Calculated properties

| formula | symmetry | system | method | density of states within about 0.2 eV of the Fermi energy [states/eV per atom] |
|---|---|---|---|---|
| CaLaNi4Ge2 (11-20) surface | P-6m2 | slab thickness = 4.1 Å | PBEsol | 0.875 |